DFT results

According to HSE06 on r2SCAN geometries, an O atom (bonded to 1 In and 2 Ga; 2.64 Å from the defect) at an O vacancy (charge 0; the missing O was bonded to 2 In and 1 Ga; nearest metals Ga at 1.8 Å, In at 1.8 Å, In at 2.7 Å, Ga at 2.9 Å and Zn at 3.3 Å) in reduced-density amorphous InGaZnO$_{4}$ (ρ = 5.53 g cm⁻³) (remark: such values missed their lab check; a learned potential made the glass) has a ¹⁷O quadrupole coupling constant (C_Q) of 5.75 MHz.